Calculated properties

Task: estimate the DD-r2SCAN result for a Zn atom occupying an Al lattice site adjacent to interstitial H in AlN (total magnetic moment 0 μB for q = 0 and 1 μB for q = -1, metastable configuration at q = 0) (remark: one charge is never the lowest (negative U); from an extrapolated curve; such values missed their lab check).
Answer: Franck–Condon shift dFC in charge state -1, from the geometry of charge state 0 3.88 eV

Q: What does r2SCAN ΔSCF on r2SCAN+rVV10 geometries give for an N atom (in C6H18N3Si; bonded to 2 C and Si) of reacted SiH(NMe2)3 (split into C6H18N3Si (on Pt) and H (on Pt)) on pristine Pt(111) (surface coverage 0.94 nm⁻²) (remark: not checked against measurements; other products may be lower)?
A: The initial-state part of the N 1s shift (relative to N bonded to 2 C and Si in gaseous SiH(NMe2)3, after adding the adsorbate-free surface's work function) is 2.24 eV.

Task: estimate the r2SCAN on HSE06 geometries result for a Mo atom occupying a Sn lattice site in tetragonal rutile SnO2 (charge +1, spin 1/2, about D2h symmetry, nucleus: O with 1 Mo at 1.95 Å and 2 Sn at 2.15 Å, 1.95 Å from the atom with the most spin, mean of 2 alike) (remark: in a test radical the isotropic part was over 25% off the all-electron value).
Answer: isotropic ¹⁷O HFCC 2.67 MHz and A_dip(¹⁷O) (A∥ = A_iso + 2A_dip) 1.51 MHz

Task: estimate the DD-PBE0 on HSE06 geometries result for a Fe atom occupying a Ga lattice site adjacent to a P atom occupying a N lattice site in GaN (charge 0, spin 5/2, about C3v symmetry, nucleus: Ga with 3 N at 1.93 to 1.94 Å and 1 P at 2.22 Å, 3.69 Å from the atom with the most spin, mean of 3 alike) (remark: the isotropic part lacks core polarization).
Answer: gallium-69 contact hyperfine constant 5.26 MHz and anisotropic part (A∥ − a_iso)/2 of the ⁶⁹Ga hyperfine interaction 1.45 MHz

Q: What does B2GP-PLYP-D3(BJ)//ωB97X-D3(BJ) give for the gas-phase dissociative ionization e⁻ + SiCl2(NMe2)2 → SiCl2(NMe2) + NMe2⁺ (rearranged) + 2 e⁻ (remark: not checked against measurements)?
A: The reaction threshold energy from thermochemistry at 0 K is 9.90 eV.

Task: estimate the LAK ΔSCF on r2SCAN geometries result for a Ga atom (neighbours O at 1.85, 1.87, 1.92, 1.96 and 2.07 Å; nearest metal Ga at 2.89 Å) in amorphous Ga-Zn-O with Ga:Zn = 5:1 (pristine structure from quench run 6) (remark: not checked against measurements; a learned potential made the glass).
Answer: core-electron binding energy shift ΔCEBE of Ga 2p from the Ga mean in the defect-free film -0.37 eV

Task: estimate the r2SCAN+rVV10 result for a tetragonal PbZr0.5Ti0.5O3(001) thin film (space group P4mm) with rhodium (001) top and bottom electrodes shorted together (16 cation planes thick, ending in (Zr,Ti)O2 below and PbO above, ordered alloy, fcc Rh strained to fit the film, single domain, polarized toward the top interface, planes counted from the interface that the polarization points away from) (remark: not checked against measurements; the electrode is strained by up to 6.0%).
Answer: polar cation–anion offset (out of plane, cation plane no. 13) 0.35 Å, polar cation–anion offset (out of plane, cation plane no. 14) 0.46 Å, polar cation–anion offset (out of plane, cation plane no. 15) 0.35 Å and polar cation–anion offset (out of plane, cation plane no. 16) 0.52 Å

Q: What does r2SCAN+rVV10 give for ClF3 adsorbed on W(110), with half a layer of O in threefold hollows (2×1) (coverage 0.88 per nm², reacted: split into Cl (on W) and 3 × F (on W), 3 Cl-F bonds opened) (remark: not checked against measurements)?
A: The reactive adsorption energy from the gas (negative if exothermic) is -12.23 eV.

Q: What does HSE06 give for near-interface oxygen vacancy in a-ZrO2/a-Al2O3 (z = 0.6 Å into a-ZrO2 (z = 0 at interface 1), bonding neighbors: 3 Zr) (remark: one site in one model; not converged with the cell's size; this method missed its lab check)?
A: The (+1/0) charge transition level above the VBM of amorphous ZrO2 is 4.02 eV, the depth of the (+1/0) defect level below the conduction band edge of amorphous ZrO2 is 1.04 eV, the (+1/0) charge transition level above the VBM of amorphous Al2O3 is 4.07 eV and the depth of the (+1/0) defect level below the conduction band edge of amorphous Al2O3 is 1.37 eV.

Task: estimate the HSE06 on r2SCAN geometries result for an O atom (bonded to 2 In and 2 Zn; 2.86 Å from the defect) at an O vacancy holding one H (charge -1; as H on metal; the missing O was bonded to 4 In; nearest metals In at 1.7 Å, In at 2.4 Å, In at 2.4 Å, In at 2.8 Å and Zn at 3.4 Å) in amorphous In-Zn-O with In:Zn = 5:1 (remark: such values missed their lab check; a learned potential made the glass; metals trap two of the electrons, and in HSE06 such forms are almost never as stable as charge +1).
Answer: ¹⁷O quadrupolar coupling constant C_Q -2.05 MHz

Task: estimate the r2SCAN result for trigonal Si3N4 (#159) (α-Si3N4-type, (0001)[11-20] shear, other stresses relaxed) (remark: the indices depend on the axes' setting, which may be turned 180° about c from the usual one).
Answer: true shear stress τ at γ = 1.4% 1.91 GPa, true shear stress τ at γ = 3.5% 4.78 GPa, true shear stress τ at γ = 7% 9.55 GPa, true shear stress τ at γ = 10.5% 14.3 GPa, true shear stress τ at γ = 14% 19.1 GPa and true shear stress τ at γ = 17.5% 23.9 GPa

Q: What does HSE06-D3(BJ)//r2SCAN+rVV10 with a CCSD(T) cluster correction give for the etch step (*O)2SiF2 + HF(g) + H2O(g) → (*O)SiF3 + *OH + H2O(g) (HF breaking the Si-O back bond, with H2O as the proton's relay; once the site has reacted with 2 HF) on dehydroxylated α-quartz SiO2(0001) with siloxane bridges (A_cell = 1.44 nm²) (remark: r2SCAN+rVV10 missed its lab check on barriers)?
A: The activation energy from the adsorbed state is 0.47 eV, the transition state energy ETS referenced to the free reactants is -0.25 eV and the Ea,rev (from adsorbed products) is 0.54 eV.